Relaxed structures from a DFT study of Mo on Zn's site in Zn4SeS3 (P-43m)

They can include metastable forms and reference structures, such as a clean host or a free molecule. Learned potentials proposed many of the starting structures, and made any amorphous part.

A periodic cell (MoS18Se6Zn23, charge -1, net moment 5 μB), relaxed in DD-RSH-CAM:
48
Lattice="-5.4591 -5.4591 5.4591 -5.4591 5.4591 5.4591 -5.4591 0 -10.9182" pbc="T T T"
Zn -6.9 1.373 -6.842
S -8.098 -2.638 -5.629
Se -5.449 -0.005 -5.462
S -8.222 2.715 -5.459
Se -10.854 -5.386 -5.397
Zn -6.884 -1.429 -4.075
Zn -9.524 1.387 -4.066
Zn -12.273 4.098 -4.091
Mo -9.279 -3.838 -3.802
S -10.912 2.715 -2.76
S -8.188 0 -2.737
S -2.705 -0.016 -2.723
S -5.423 2.679 -2.737
S -11.108 -2.633 -2.647
Zn -6.917 -4.053 -1.461
Zn -15.011 -1.36 -1.361
Zn -9.526 -1.442 -1.449
Zn -4.051 -1.403 -1.402
Zn -12.297 1.375 -1.436
Zn -6.863 1.393 -1.407
Zn -9.533 3.997 -1.369
S -8.193 -2.73 0.001
Se -10.907 -0.011 -0.005
Se -5.461 -0.006 -0.003
S -8.179 2.684 0.038
Zn -9.488 -4.094 1.389
Zn -12.28 -1.463 1.367
Zn -6.877 -1.397 1.394
Zn -9.535 1.374 1.416
Zn -4.066 1.422 1.382
Zn -6.842 4.059 1.385
S -5.49 -2.723 2.719
S -8.19 -0.004 2.744
S -2.74 0.016 2.679
S -10.909 2.733 2.729
S -5.456 2.736 2.734
S -13.542 -0.208 2.823
Zn -4.067 -1.378 4.004
Zn -6.826 -4.091 4.095
Zn -9.548 -1.396 4.054
Zn -6.852 1.403 4.066
S -8.207 -2.726 5.428
Se -10.928 0.026 5.445
Se -5.466 -0.018 5.451
S -8.178 2.739 5.461
Zn -6.929 -1.368 6.844
Zn -9.54 1.425 6.851
S -8.24 0.026 8.181

A periodic cell (MoS18Se6Zn23, charge -2, net moment 4 μB), relaxed in DD-RSH-CAM:
48
Lattice="-5.4591 -5.4591 5.4591 -5.4591 5.4591 5.4591 -5.4591 0 -10.9182" pbc="T T T"
Zn -6.828 -1.373 -9.502
Zn -6.9 1.365 -6.858
Zn -9.479 -1.429 -6.816
S -8.087 -2.714 -5.514
Se -5.384 0.027 -5.501
S -8.233 2.7 -5.484
Se -10.867 -5.39 -5.357
Zn -6.811 -1.388 -4.086
Zn -9.525 1.413 -4.033
Mo -9.367 -3.916 -3.662
S -8.127 0.057 -2.767
S -11.229 -2.62 -2.725
S -2.69 -0.036 -2.669
S -10.942 2.703 -2.718
S -5.414 2.679 -2.711
Zn -7.317 -3.721 -1.788
Zn -9.163 -1.862 -1.795
Zn -15.009 -1.352 -1.356
Zn -4.05 -1.426 -1.372
Zn -12.27 1.311 -1.352
Zn -6.862 1.422 -1.381
Zn -9.486 3.985 -1.4
Se -10.755 -0.149 -0.163
Se -5.463 -0.008 0.024
S -8.177 2.693 0.065
S -8.134 -2.683 0.236
Zn -12.169 -1.49 1.253
Zn -6.82 4.122 1.345
Zn -9.574 1.306 1.357
Zn -4.069 1.422 1.406
Zn -9.458 -4.094 1.453
Zn -6.835 -1.343 1.537
S -13.494 -0.321 2.714
S -2.768 -0.013 2.717
S -10.843 2.743 2.695
S -5.462 2.769 2.728
S -5.454 -2.727 2.806
S -8.205 0.048 2.804
Zn -6.849 -4.071 4.132
Zn -9.629 -1.322 4.092
Zn -6.855 1.45 4.082
Se -11.074 0.15 5.339
S -8.267 -2.699 5.423
Se -5.46 0.007 5.456
S -8.187 2.734 5.513
Zn -7.002 -1.306 6.808
Zn -9.635 1.389 6.819
S -8.282 0.065 8.188

A periodic cell (MoS18Se6Zn23, charge -4, net moment 2 μB), relaxed in DD-RSH-CAM:
48
Lattice="-5.4591 -5.4591 5.4591 -5.4591 5.4591 5.4591 -5.4591 0 -10.9182" pbc="T T T"
Zn -6.73 -1.284 -9.493
Zn -6.865 1.274 -6.76
S -8.098 -2.746 -5.776
S -8.218 2.722 -5.492
Se -10.877 -0.028 -5.42
Se -10.742 -5.257 -5.29
Se -5.567 -0.146 -5.292
Zn -4.065 1.321 -4.079
Zn -9.477 1.453 -4.018
Mo -9.185 -3.678 -3.753
Zn -7.316 -1.83 -3.741
S -11.239 -2.76 -2.676
S -2.646 0.03 -2.657
S -8.115 0.239 -2.652
S -10.925 2.715 -2.73
Zn -7.356 -3.712 -1.899
Zn -9.211 -1.836 -1.887
Zn -12.239 1.26 -1.43
Zn -6.813 1.566 -1.355
Zn -3.962 -1.376 -1.342
Zn -14.988 -1.287 -1.309
Zn -9.573 4.044 -1.307
Se -10.766 -0.132 -0.113
Se -5.443 0.04 0.027
S -8.157 2.754 0.121
S -8.174 -2.717 0.189
Zn -12.254 -1.408 1.319
Zn -6.877 -1.358 1.449
Zn -9.566 1.354 1.385
Zn -4.045 1.464 1.412
Zn -6.789 4.156 1.386
S -10.83 -2.71 2.72
S -5.476 -2.718 2.713
S -13.636 -0.308 2.746
S -2.768 0.01 2.691
S -8.142 0.066 2.797
S -10.702 2.749 2.808
S -5.436 2.796 2.773
Zn -4.053 -1.426 4.014
Zn -6.764 -4.061 4.147
Zn -9.581 -1.289 4.07
Zn -6.802 1.434 4.13
Se -11.029 0.143 5.348
S -8.245 -2.701 5.385
S -8.098 2.781 5.548
Zn -6.928 -1.432 6.842
Zn -9.573 1.402 6.802
S -8.252 0.003 8.12

A periodic cell (MoS18Se6Zn23, charge -3, net moment 3 μB), relaxed in DD-RSH-CAM:
48
Lattice="-5.4591 -5.4591 5.4591 -5.4591 5.4591 5.4591 -5.4591 0 -10.9182" pbc="T T T"
Zn -6.755 -1.306 -9.505
Zn -6.844 1.313 -6.778
S -8.101 -2.714 -5.76
Se -10.896 -0.018 -5.46
S -8.218 2.722 -5.489
Se -10.779 -5.3 -5.336
Se -5.562 -0.135 -5.326
Zn -4.091 1.296 -4.054
Zn -9.494 1.425 -4.047
Mo -9.218 -3.731 -3.767
Zn -7.228 -1.863 -3.748
S -11.212 -2.698 -2.707
S -2.663 0.001 -2.674
S -8.167 0.113 -2.705
S -10.905 2.724 -2.744
Zn -7.318 -3.719 -1.803
Zn -9.224 -1.872 -1.758
Zn -3.983 -1.386 -1.351
Zn -12.236 1.288 -1.438
Zn -6.862 1.47 -1.395
Zn -14.987 -1.31 -1.344
Zn -9.563 4.051 -1.318
Se -10.786 -0.134 -0.122
Se -5.46 0.02 0.011
S -8.167 2.724 0.074
S -8.178 -2.738 0.224
Zn -12.249 -1.419 1.314
Zn -9.557 1.331 1.358
Zn -4.061 1.455 1.39
Zn -6.806 4.13 1.36
Zn -6.864 -1.354 1.465
S -10.878 -2.746 2.724
S -5.469 -2.723 2.715
S -13.608 -0.255 2.748
S -2.745 0.04 2.681
S -5.447 2.784 2.748
S -8.17 0.047 2.785
S -10.723 2.714 2.79
Zn -4.045 -1.396 3.986
Zn -6.792 -4.064 4.117
Zn -9.609 -1.315 4.06
Zn -6.83 1.438 4.096
Se -11.044 0.133 5.34
S -8.254 -2.707 5.376
S -8.119 2.768 5.529
Zn -6.955 -1.393 6.806
Zn -9.585 1.393 6.79
S -8.249 0.022 8.126

A periodic cell (MoS18Se6Zn23), relaxed in DD-RSH-CAM:
48
Lattice="-5.4591 -5.4591 5.4591 -5.4591 5.4591 5.4591 -5.4591 0 -10.9182" pbc="T T T"
Zn -6.868 1.394 -6.859
S -8.167 -2.727 -5.481
Se -10.908 -0.013 -5.468
Se -5.44 -0.004 -5.483
S -8.186 2.723 -5.465
Mo -9.496 -4.055 -4.059
Zn -6.837 -1.393 -4.082
Zn -9.506 1.383 -4.068
S -10.903 2.725 -2.751
S -10.918 -2.728 -2.73
S -8.177 -0.013 -2.74
S -2.72 -0.014 -2.744
S -5.446 2.713 -2.74
Zn -6.835 -4.063 -1.398
Zn -9.514 -1.397 -1.4
Zn -4.049 -1.411 -1.41
Zn -12.297 1.397 -1.433
Zn -6.857 1.394 -1.409
Zn -9.501 4.038 -1.408
S -8.176 -2.737 -0.011
Se -10.917 -0.002 -0.006
Se -5.452 -0.009 -0.015
S -8.181 2.716 -0.002
Zn -9.504 -4.069 1.386
Zn -12.302 -1.42 1.393
Zn -6.847 -1.409 1.39
Zn -9.514 1.391 1.398
Zn -4.049 1.387 1.385
Zn -6.846 4.047 1.391
S -5.454 -2.738 2.725
S -13.626 -0.01 2.729
S -8.181 -0.012 2.72
S -2.714 -0.007 2.71
S -10.91 2.728 2.72
S -5.454 2.708 2.717
Zn -6.863 -4.068 4.047
Zn -9.508 -1.412 4.048
Zn -4.043 -1.396 4.035
Zn -4.059 4.038 4.043
Zn -6.857 1.387 4.057
S -8.181 -2.739 5.449
Se -5.454 5.448 5.446
Se -10.905 -0.013 5.454
S -8.19 2.712 5.452
Zn -6.857 4.039 6.841
Zn -6.862 -1.401 6.854
Zn -9.515 1.39 6.861
S -8.186 -0.01 8.185

A periodic cell (MoS18Se6Zn23, net moment 4 μB), relaxed in DD-RSH-CAM with forces of up to 0.12 eV/Å left:
48
Lattice="-5.4591 -5.4591 5.4591 -5.4591 5.4591 5.4591 -5.4591 0 -10.9182" pbc="T T T"
Zn -6.843 -1.388 -9.525
Zn -6.906 1.373 -6.828
S -8.112 -2.693 -5.603
Se -5.439 -0.014 -5.481
S -8.207 2.729 -5.447
Zn -6.836 -1.413 -4.098
Zn -9.508 1.373 -4.07
Mo -9.446 -3.986 -4.009
S -10.882 2.732 -2.77
S -11.043 -2.707 -2.688
S -8.187 -0.045 -2.749
S -2.719 -0.025 -2.749
S -5.428 2.685 -2.738
Zn -12.255 1.38 -1.456
Zn -6.824 -4.078 -1.384
Zn -14.967 -1.384 -1.395
Zn -9.54 -1.419 -1.408
Zn -4.052 -1.407 -1.406
Zn -6.859 1.372 -1.422
Zn -9.497 4.014 -1.384
S -8.182 -2.737 -0.021
Se -10.906 -0.015 0
Se -5.457 -0.01 -0.016
S -8.167 2.687 0.013
Zn -9.494 -4.083 1.378
Zn -12.278 -1.447 1.393
Zn -6.864 -1.397 1.378
Zn -9.516 1.384 1.406
Zn -4.067 1.404 1.38
Zn -6.84 4.036 1.393
S -5.468 -2.732 2.702
S -8.188 -0.011 2.725
S -2.731 0.012 2.696
S -10.915 2.724 2.724
S -5.444 2.722 2.744
S -13.551 -0.108 2.798
Zn -6.874 -4.049 4.026
Zn -9.52 -1.412 4.044
Zn -4.068 -1.387 4.009
Zn -6.848 1.382 4.059
S -8.195 -2.74 5.44
Se -5.456 -5.407 5.452
Se -10.895 -0.017 5.465
Se -5.453 -0.019 5.452
S -8.168 2.73 5.451
Zn -6.896 -1.386 6.836
Zn -9.511 1.409 6.851
S -8.194 0.017 8.184

A periodic cell (MoS18Se6Zn23, net moment 2 μB), relaxed in DD-RSH-CAM:
48
Lattice="-5.4591 -5.4591 5.4591 -5.4591 5.4591 5.4591 -5.4591 0 -10.9182" pbc="T T T"
Zn -6.953 1.333 -6.782
Zn -9.529 4.071 -6.837
S -8.031 -2.73 -5.608
Se -10.9 -0.072 -5.46
Se -5.432 -0.011 -5.471
Se -10.86 -5.398 -5.419
S -8.224 2.726 -5.428
Zn -6.805 -1.423 -4.077
Zn -9.511 1.349 -4.065
Zn -12.275 4.073 -4.083
Mo -9.492 -3.788 -4.036
S -10.87 2.726 -2.777
S -5.472 2.72 -2.75
S -8.184 -0.063 -2.746
S -2.719 -0.021 -2.743
S -11.064 -2.72 -2.585
Zn -12.226 1.335 -1.504
Zn -9.518 -1.42 -1.367
Zn -4.04 -1.414 -1.4
Zn -6.859 1.367 -1.426
Zn -9.494 4.071 -1.439
S -8.168 -2.754 -0.005
Se -10.904 -0.006 0.01
Se -5.45 -0.011 -0.014
S -8.177 2.722 -0.034
Zn -9.51 -4.064 1.396
Zn -12.339 -1.387 1.397
Zn -6.849 -1.408 1.386
Zn -9.498 1.402 1.388
Zn -4.064 1.4 1.389
Zn -6.848 4.037 1.386
S -5.463 -2.755 2.708
S -8.175 -0.009 2.72
S -2.736 -0.018 2.698
S -13.675 0.056 2.679
S -10.896 2.708 2.735
S -5.453 2.722 2.741
Zn -9.519 -1.416 4.034
Zn -4.044 -1.432 4.008
Zn -12.305 1.363 4.049
Zn -6.844 -4.101 4.053
Zn -6.833 1.363 4.067
S -8.195 -2.755 5.429
Se -10.902 -0.021 5.451
S -8.152 2.723 5.452
Zn -6.901 -1.427 6.849
Zn -9.507 1.401 6.836
S -8.203 -0.017 8.168

A periodic cell (MoS18Se6Zn23, net moment 4 μB), relaxed in DD-RSH-CAM with forces of up to 0.11 eV/Å left:
48
Lattice="-5.4591 -5.4591 5.4591 -5.4591 5.4591 5.4591 -5.4591 0 -10.9182" pbc="T T T"
Zn -6.977 1.333 -6.766
S -8.005 -2.732 -5.632
Se -10.895 -0.084 -5.453
Se -5.452 -0.011 -5.47
S -8.238 2.749 -5.425
Zn -6.811 -1.439 -4.067
Zn -9.512 1.354 -4.069
Mo -9.448 -3.774 -4
S -8.189 -0.062 -2.751
S -2.742 -0.021 -2.771
S -10.864 2.749 -2.791
S -5.468 2.716 -2.751
S -11.084 -2.726 -2.565
Zn -12.201 1.332 -1.525
Zn -6.822 -4.063 -1.38
Zn -9.512 -1.436 -1.376
Zn -4.029 -1.413 -1.399
Zn -6.862 1.367 -1.43
Zn -9.498 4.07 -1.417
S -8.168 -2.745 0.008
Se -10.892 -0.003 0.002
Se -5.45 -0.013 -0.023
S -8.176 2.713 -0.028
Zn -9.523 -4.064 1.382
Zn -12.319 -1.386 1.392
Zn -6.849 -1.396 1.389
Zn -9.494 1.399 1.394
Zn -4.065 1.396 1.381
Zn -6.848 4.035 1.388
S -5.467 -2.751 2.701
S -13.607 0.028 2.75
S -8.176 -0.009 2.728
S -2.74 -0.017 2.7
S -10.885 2.711 2.74
S -5.453 2.708 2.733
Zn -6.881 -4.086 4.014
Zn -9.528 -1.409 4.036
Zn -4.043 -1.444 4.005
Zn -6.829 1.36 4.073
Zn -4.086 4.08 4.067
Se -5.463 -5.402 5.435
S -8.202 -2.753 5.421
Se -10.895 -0.018 5.47
S -8.159 2.711 5.457
Zn -9.505 1.395 6.848
Zn -6.828 4.084 6.822
Zn -6.904 -1.443 6.851
S -8.191 -0.019 8.171

A periodic cell (MoS18Se6Zn23, charge -1, net moment 3 μB), relaxed in DD-RSH-CAM:
48
Lattice="-5.4591 -5.4591 5.4591 -5.4591 5.4591 5.4591 -5.4591 0 -10.9182" pbc="T T T"
Zn -6.853 -1.396 -9.504
Zn -6.931 1.377 -6.883
Zn -9.512 -1.461 -6.764
Se -5.365 0.048 -5.567
S -8.233 2.699 -5.487
S -8.132 -2.779 -5.377
Se -10.879 -5.386 -5.327
Zn -6.758 -1.342 -4.105
Zn -9.538 1.406 -4.026
Mo -9.369 -3.891 -3.613
S -11.21 -2.582 -2.762
S -8.11 0.047 -2.785
S -2.694 -0.04 -2.677
S -10.958 2.703 -2.693
S -5.417 2.675 -2.723
Zn -7.236 -3.745 -1.724
Zn -9.159 -1.809 -1.746
Zn -4.051 -1.425 -1.374
Zn -6.845 1.407 -1.378
Zn -9.452 3.988 -1.442
Zn -12.281 1.291 -1.334
Se -10.727 -0.147 -0.181
Se -5.46 -0.018 0.028
S -8.168 2.714 0.029
S -8.125 -2.686 0.219
Zn -12.122 -1.525 1.206
Zn -9.553 1.32 1.34
Zn -6.815 4.126 1.342
Zn -9.454 -4.099 1.448
Zn -4.08 1.399 1.43
Zn -6.824 -1.345 1.543
S -13.461 -0.264 2.625
S -10.85 2.752 2.673
S -5.466 2.773 2.728
S -5.461 -2.742 2.822
S -2.783 -0.057 2.756
S -8.208 0.047 2.789
Zn -6.87 -4.078 4.142
Zn -9.625 -1.325 4.079
Zn -6.862 1.452 4.068
Zn -4.113 4.109 4.114
Se -11.071 0.149 5.327
S -8.29 -2.714 5.434
Se -5.476 0.016 5.465
S -8.196 2.726 5.505
Zn -7.057 -1.274 6.777
Zn -9.643 1.398 6.819
S -8.298 0.07 8.207

A periodic cell (MoS18Se6Zn23, charge +1, net moment 1 μB), relaxed in DD-RSH-CAM with forces of up to 0.21 eV/Å left:
48
Lattice="-5.4591 -5.4591 5.4591 -5.4591 5.4591 5.4591 -5.4591 0 -10.9182" pbc="T T T"
Zn -6.891 1.371 -6.839
S -8.182 -2.718 -5.455
Se -5.446 0.012 -5.467
S -8.192 2.73 -5.466
Se -10.902 -5.451 -5.433
Zn -9.519 1.393 -4.062
Mo -9.472 -4.038 -4.021
Zn -6.825 -1.364 -4.037
S -10.915 -2.72 -2.735
S -8.185 0.008 -2.732
S -2.714 -0.005 -2.715
S -10.922 2.732 -2.736
S -5.453 2.72 -2.727
Zn -6.821 -4.022 -1.373
Zn -9.489 -1.372 -1.375
Zn -4.059 -1.393 -1.392
Zn -12.296 1.371 -1.438
Zn -6.85 1.397 -1.393
Zn -9.541 4.019 -1.367
S -8.191 -2.736 0.002
Se -10.918 0.008 -0.002
Se -5.46 -0.004 0.003
S -8.18 2.728 0.001
Zn -9.503 -4.066 1.414
Zn -12.273 -1.444 1.368
Zn -6.861 -1.394 1.398
Zn -1.431 -1.416 1.414
Zn -9.505 1.399 1.403
Zn -4.079 1.403 1.399
Zn -6.858 4.063 1.402
S -5.462 -2.74 2.719
S -13.636 -0.022 2.725
S -8.187 -0.001 2.729
S -2.737 0.001 2.727
S -10.908 2.733 2.722
S -5.465 2.736 2.737
Zn -6.878 -4.03 4.046
Zn -9.516 -1.396 4.049
Zn -4.096 -1.382 4.026
Zn -6.861 1.396 4.056
Se -10.923 -0.011 5.449
S -8.201 -2.735 5.46
Se -5.458 0 5.46
S -8.184 2.73 5.453
Zn -6.894 -1.378 6.825
Zn -9.527 1.401 6.837
S -8.199 0.003 8.181
Zn -9.509 -1.411 9.496

A periodic cell (MoS18Se6Zn23, charge +1, net moment 3 μB), relaxed in DD-RSH-CAM with forces of up to 0.17 eV/Å left:
48
Lattice="-5.4591 -5.4591 5.4591 -5.4591 5.4591 5.4591 -5.4591 0 -10.9182" pbc="T T T"
Zn -6.875 -1.41 -9.496
Zn -6.925 1.368 -6.835
Se -5.44 -0.007 -5.502
S -8.209 2.722 -5.454
Se -10.878 -5.401 -5.397
S -8.197 -2.781 -5.428
Zn -6.814 -1.382 -4.059
Zn -9.528 1.386 -4.052
Mo -9.516 -3.99 -3.871
S -11.075 -2.617 -2.713
S -8.177 -0.012 -2.749
S -2.7 -0.009 -2.716
S -10.915 2.731 -2.73
S -5.422 2.679 -2.733
Zn -6.806 -4.048 -1.402
Zn -14.957 -1.389 -1.397
Zn -9.498 -1.373 -1.394
Zn -4.052 -1.385 -1.391
Zn -12.287 1.37 -1.418
Zn -6.848 1.383 -1.4
Zn -9.494 4.03 -1.407
S -8.192 -2.754 -0.036
Se -10.89 0.008 -0.003
Se -5.464 -0.009 0.006
S -8.161 2.735 -0.01
Zn -12.212 -1.5 1.333
Zn -9.487 -4.095 1.394
Zn -6.878 -1.402 1.383
Zn -9.492 1.413 1.398
Zn -4.087 1.394 1.415
Zn -6.84 4.061 1.401
S -5.481 -2.731 2.722
S -13.537 -0.077 2.667
S -8.188 0 2.722
S -2.752 -0.026 2.741
S -10.893 2.742 2.719
S -5.451 2.749 2.755
Zn -9.521 -1.401 4.038
Zn -6.856 1.398 4.048
Zn -6.876 -4.029 4.061
Zn -4.099 -1.415 4.06
Se -10.912 -0.007 5.445
S -8.224 -2.743 5.459
Se -5.463 0.002 5.457
S -8.168 2.744 5.452
Zn -6.98 -1.309 6.791
Zn -9.541 1.436 6.832
S -8.234 0.054 8.197
